First-principles data

With PBEsol, we obtain for In3Al6B2C in C2/m (remark: doubtful: the cell and its end members may not have kept one structure) an alloy formation enthalpy from the R3̄m parent compounds InAl₂C and InAl₂B of 19.73 meV per atom.